Compound	Space group	System	Method	Remark	Formation energy [eV/atom]
orthorhombic RbAu2PSe4	I222, No. 23	-	DFT-LDA	doubtful: it relaxed to a cell whose proportions differ from the given one's by over 8%	-0.30
tetragonal Cu2ZnBr4	I-42m, No. 121	-	MACE-MPA-0 (machine-learned potential)	-	-0.67
rhombohedral NaLiCaMgBr6	R3, No. 146	-	PBEsol+D3(BJ)	doubtful: it includes the strain energy of another functional's geometry	-1.92
cubic NaPbIrH6	F-43m, No. 216	-	OFR2	doubtful: it includes the strain energy of another functional's geometry	-0.19
monoclinic Nb4CoPt3Ge4	Pm, No. 6	-	GGA-PBEsol	-	-0.59
monoclinic TiTa2C2	C2/c, No. 15	-	HSE	doubtful: it includes the strain energy of another functional's geometry	-0.79
Cd2Zn2Hg2S3Se3	Cm	-	DFT-LDA	-	-0.50
monoclinic Sr3IrC3P2N	Pm, No. 6	-	PET-OMat-S (machine-learned potential)	-	-0.40
monoclinic ordered In0.6Ga0.4Sb0.2As0.8	Cm, No. 8	-	r²SCAN	-	-0.35
Li3TaO4	C2/m	-	r²SCAN	-	-2.65
rhombohedral Zn2HfGeO6	R3, No. 146	-	DFT-LDA	doubtful: it includes the strain energy of another functional's geometry	-2.45
trigonal SiBiTe3	P-31m, No. 162	two-dimensional (2D) nanosheet, number of layers: 1	r²SCAN+rVV10	doubtful: it includes the strain energy of another functional's geometry	-0.15
tetragonal PdAuSn4	P4/mmm, No. 123	-	r²SCAN	-	-0.19
tetragonal MgPt5Ag2	I4/mmm, No. 139	-	HSE	doubtful: it includes the strain energy of another functional's geometry	-0.33
tetragonal ScZr2Al	P4/mmm, No. 123	-	optPBE-vdW	doubtful: it includes the strain energy of another functional's geometry	-0.29
monoclinic ordered BiAsSe2Te0.25S0.75	Pm, No. 6	-	MACE-MPA-0+D3(BJ) (machine-learned potential)	-	-0.26